* Mg3ZnTe4 [P-43m]: r2SCAN+rVV10 and r2SCAN (remark: signs depend on the cell's orientation) piezoelectric matrix element d14 (strain-charge form) 4.9 pC/N
* low-temperature monoclinic Na2B12H12: r2SCAN Fröhlich polaron constant α of conduction electrons 2.67, electron polaron stabilization energy 66 meV, polaron mass for electrons 0.94 m_e, ⟨ħω_LO⟩ 24 meV
* monoclinic Li2SO4, free carriers (electrons): r2SCAN+SOC thermoelectric power at 600 K and a carrier density of 1e+18 cm⁻³ -525 μV/K, thermoelectric power at 600 K and a carrier density of 1e+19 cm⁻³ -328 μV/K, thermoelectric power at 600 K and a carrier density of 1e+20 cm⁻³ -148 μV/K
* LaCN2Br [P21/m, monoclinic], at T = 300 K: r2SCAN 50% thermal conductivity accumulation frequency 65 cm-1, 90% thermal conductivity accumulation frequency 141 cm-1
* BiLuO3 [R3c, rhombohedral], at T = 300 K: r2SCAN 50% thermal conductivity accumulation frequency 40 cm-1, 90% thermal conductivity accumulation frequency 137 cm-1
* MoAg2O4 [Fd-3m, cubic], free carriers (electrons): HSE06+SOC thermoelectric power at 600 K and a carrier density of 1e+18 cm⁻³ -626 μV/K, thermoelectric power at 600 K and a carrier density of 1e+19 cm⁻³ -430 μV/K, thermoelectric power at 600 K and a carrier density of 1e+20 cm⁻³ -252 μV/K, thermoelectric power at 600 K and a carrier density of 1e+21 cm⁻³ -145 μV/K
* Ag2SiP2 [I-42d, tetragonal]: r2SCAN highest longitudinal-optic (LO) polar mode frequency 527 cm-1
* Ca2H3Br [P-3m1, trigonal]: r2SCAN vibrational contribution to the free energy at 50 K 95 meV atom⁻¹, vibrational contribution to the free energy at 100 K 92 meV atom⁻¹, vibrational contribution to the free energy at 200 K 81 meV atom⁻¹, vibrational contribution to the free energy at 298 K 64 meV atom⁻¹, vibrational contribution to the free energy at 600 K -20 meV atom⁻¹, vibrational contribution to the free energy at 1000 K -182 meV atom⁻¹
* CaYO4B [Pnma, orthorhombic]: r2SCAN RMS atomic displacement (Ca, a axis, 298 K) 0.075 angstrom, square root of the b-axis mean-square displacement of Ca at 298 K 0.081 angstrom, root-mean-square displacement of calcium along the c axis at 298 K 0.084 angstrom, RMS atomic displacement (Y, a axis, 298 K) 0.067 angstrom, square root of the b-axis mean-square displacement of Y at 298 K 0.065 angstrom, root-mean-square displacement of yttrium along the c axis at 298 K 0.071 angstrom
* Zn2CaTeO6 [R3, rhombohedral]: r2SCAN highest linear electro-optical (Pockels) coefficient 2.68 pm/V, maximum electro-optic figure of merit n³r 19.6 pm/V, highest n³r normalized by the relative permittivity in the field direction 1.23 pm/V
* Nb7TaLi8O24 [R3, rhombohedral], positive charge carriers (holes): r2SCAN+SOC thermoelectric power at 600 K and a carrier density of 1e+18 cm⁻³ 859 μV/K, thermoelectric power at 600 K and a carrier density of 1e+19 cm⁻³ 661 μV/K, thermoelectric power at 600 K and a carrier density of 1e+20 cm⁻³ 463 μV/K, thermoelectric power at 600 K and a carrier density of 1e+21 cm⁻³ 272 μV/K
* P2TeO7 [P-1, triclinic], at T = 600 K: r2SCAN+rVV10 wavenumber below which modes carry 50% of the heat in a polycrystal with 100 nm grains 66 cm-1, wavenumber below which modes carry 90% of the heat in a polycrystal with 100 nm grains 487 cm-1